Simulation summary

formula; system; method; remark; N↑ − N↓ summed over all B atoms [electrons]; N↑ − N↓ summed over all Mg atoms [electrons]; N↑ − N↓ summed over all O atoms [electrons]
MgO; boron atom occupying a magnesium lattice site complexed with a vacancy on the magnesium sublattice (B_Mg–V_Mg), 0 charge state, S = 1/2, symmetry close to Cs; PBEsol on HSE06 geometries; HSE06, which gave the structure, may spread the hole too far; 0.00; -0.01; 1.01